Simulation summary

We ran PBEsol ΔSCF on r²SCAN+rVV10 geometries on an In atom (in C2H6In; bonded to 2 C, and to 2 F of the surface) of reacted InMe3 (split into C2H6In (on F) and CH3 (on Al)) on amorphous Al₂O₃ surface at a coverage of 7.2 F atoms per nm² (coverage 0.90 per nm²) (remark: its lab check passed, but had no case like this; one small patch, and a learned potential made the glass; the surface is metastable, as it has a lower form; its calibration, in a metal, may not carry over; other products may be lower) and found that its EB(In 3d5/2) (adsorbate-free surface E_vac = 0, calibrated to one experimental line) is 452.29 eV. When a surface In atom (bonded to 3 P, and to Br of the adsorbate; 0.2 Å below the adsorbate-free surface's top heavy atom) beside reacted HBr (split into Br (on In) and H (on P)) on clean (110)-oriented InP surface (coverage 0.68 per nm²) is calculated with HSE06 ΔSCF on r²SCAN+rVV10 geometries (remark: its lab check passed, but had no case like this; its calibration, in a metal, may not carry over; other products may be lower), the EB(In 3d5/2) (adsorbate-free surface E_vac = 0, calibrated to one experimental line) is 448.86 eV. When a surface In atom (bonded to 3 O, and to O of the adsorbate; 4.2 Å below the adsorbate-free surface's top heavy atom) beside adsorbed atomic O on bare a-InGaZnO₄ (coverage 0.86 per nm²) is calculated with r²SCAN ΔSCF on r²SCAN+rVV10 geometries (remark: its lab check passed, but had no case like this; one small patch, and a learned potential made the glass; its calibration, in a metal, may not carry over; a bond of the surface opens), the EB(In 3d5/2) (adsorbate-free surface E_vac = 0, calibrated to one experimental line) is 450.51 eV. When fluorinated bixbyite-type In₂O₃(111) with 3.4 F atoms/nm² in bridge sites is calculated with r²SCAN ΔSCF on r²SCAN+rVV10 geometries (remark: its lab check passed, but had no case like this; its calibration, in a metal, may not carry over), the bulk-like In 3d5/2 binding energy at about 4 Å depth (vacuum-level reference, calibrated using one measured line) is 449.79 eV.